DFT results

We ran r2SCAN meta-GGA on SrZrWO6 [P-31c] and found that its electrons per atom (filled shells, Zr 4d) is 1.7, its band centre from the valence band top (filled shells, Zr 4d) is -2.86 eV, its electrons per atom (filled shells, W 5d) is 3.0, its band centre from the valence band top (filled shells, W 5d) is -3.95 eV, its electrons per atom (filled shells, O 2p) is 4.9 and its band centre from the valence band top (filled shells, O 2p) is -1.83 eV. We ran r2SCAN meta-GGA on Ta4NbGe3 [I4/mcm] and found that its electrons per atom (filled shells, Ta 5d) is 4.1, its band centre from the Fermi level (filled shells, Ta 5d) is -2.48 eV, its electrons per atom (filled shells, Nb 4d) is 4.3, its band centre from the Fermi level (filled shells, Nb 4d) is -2.48 eV, its electrons per atom (filled shells, Ge 4s) is 1.2 and its band centre from the Fermi level (filled shells, Ge 4s) is -9.82 eV. When potassium cyanate [R3m] is calculated with r2SCAN meta-GGA, the electrons per atom (filled shells, K 3p) is 6.0, the band centre from the valence band top (filled shells, K 3p) is -11.20 eV, the electrons per atom (filled shells, C 2p) is 1.9, the band centre from the valence band top (filled shells, C 2p) is -4.10 eV, the electrons per atom (filled shells, O 2p) is 4.7 and the band centre from the valence band top (filled shells, O 2p) is -3.68 eV. When Ba6Te5Se [C2/m] is calculated with r2SCAN+rVV10, the electrons per atom (filled shells, Ba 5p) is 6.0, the band centre from the valence band top (filled shells, Ba 5p) is -12.48 eV, the electrons per atom (filled shells, Te 5s) is 1.9, the band centre from the valence band top (filled shells, Te 5s) is -9.26 eV, the electrons per atom (filled shells, Te 5p) is 5.4 and the band centre from the valence band top (filled shells, Te 5p) is -0.94 eV. When pyrochlore Eu2Ir2O7 is calculated with r2SCAN meta-GGA, the electrons per atom (filled shells, O 2p) is 4.8 and the band centre from the Fermi level (filled shells, O 2p) is -4.40 eV. When Y2Ni2Ir2P3 [I-4m2] is calculated with r2SCAN meta-GGA, the electrons per atom (filled shells, Y 4d) is 2.3, the band centre from the Fermi level (filled shells, Y 4d) is -3.42 eV, the electrons per atom (filled shells, Ni 3d) is 8.9, the band centre from the Fermi level (filled shells, Ni 3d) is -2.30 eV, the electrons per atom (filled shells, Ir 5d) is 7.8 and the band centre from the Fermi level (filled shells, Ir 5d) is -3.70 eV. We ran r2SCAN meta-GGA on Ni4Be3Si [R-3m] and found that its electrons per atom (filled shells, Ni 3d) is 8.9, its band centre from the Fermi level (filled shells, Ni 3d) is -2.63 eV, its electrons per atom (filled shells, Si 3p) is 2.9 and its band centre from the Fermi level (filled shells, Si 3p) is -5.44 eV. We ran r2SCAN+U on NiCr15O24 [R3] and found that its electrons per atom (filled shells, Ni 3d) is 8.2, its band centre from the Fermi level (filled shells, Ni 3d) is -3.18 eV, its electrons per atom (filled shells, Cr 3d) is 4.1, its band centre from the Fermi level (filled shells, Cr 3d) is -2.44 eV, its electrons per atom (filled shells, O 2p) is 5.0 and its band centre from the Fermi level (filled shells, O 2p) is -3.87 eV. When Zr6MnAu2 [P-62m] is calculated with r2SCAN meta-GGA, the electrons per atom (filled shells, Zr 4d) is 3.1, the band centre from the Fermi level (filled shells, Zr 4d) is -1.55 eV, the electrons per atom (filled shells, Mn 3d) is 5.9, the band centre from the Fermi level (filled shells, Mn 3d) is -2.09 eV, the electrons per atom (filled shells, Au 5d) is 9.5 and the band centre from the Fermi level (filled shells, Au 5d) is -5.27 eV. When La3RhAl [C2/m] is calculated with r2SCAN meta-GGA, the electrons per atom (filled shells, La 5d) is 2.2, the band centre from the Fermi level (filled shells, La 5d) is -1.70 eV, the electrons per atom (filled shells, La 4f) is 0.2, the band centre from the Fermi level (filled shells, La 4f) is -1.54 eV, the electrons per atom (filled shells, Rh 4d) is 8.3 and the band centre from the Fermi level (filled shells, Rh 4d) is -2.75 eV. When Pb2VOF6 [C2/c] is calculated with r2SCAN+U, the electrons per atom (filled shells, Pb 6s) is 1.9, the band centre from the valence band top (filled shells, Pb 6s) is -5.76 eV, the electrons per atom (filled shells, Pb 6p) is 0.7, the band centre from the valence band top (filled shells, Pb 6p) is -4.78 eV, the electrons per atom (filled shells, V 3d) is 2.9 and the band centre from the valence band top (filled shells, V 3d) is -3.46 eV. We ran r2SCAN meta-GGA on Mg2ZnSeS2 [Cmc21] and found that its electrons per atom (filled shells, Zn 3d) is 10, its band centre from the valence band top (filled shells, Zn 3d) is -5.62 eV, its electrons per atom (filled shells, Se 4p) is 5.3, its band centre from the valence band top (filled shells, Se 4p) is -1.43 eV, its electrons per atom (filled shells, S 3p) is 5.4 and its band centre from the valence band top (filled shells, S 3p) is -1.89 eV.